First-principles data

Task: estimate the HSE06 hybrid DFT result for Rh₂PtTi₂Al₂ (P2₁/m) (superlattice, 2/2 stacking).
Answer: electron effective mass 2.50 m_e

Q: What does PET-OMat-S (machine-learned potential) give for Zn4TeSSe2 (I-4) (1 + 1 superlattice)?
A: The formation energy is -0.65 eV/atom.

Q: What does WC give for Mg₂Zn₂Cd₂S₄TeSe (Cm) (superlattice, 2/2 stacking)?
A: The calculated band gap is 0.57 eV.

Q: What does MGGAC give for NbSnAs (P4/nmm)?
A: The density of states within about 0.4 eV of the Fermi level is 0.302 states/eV per atom.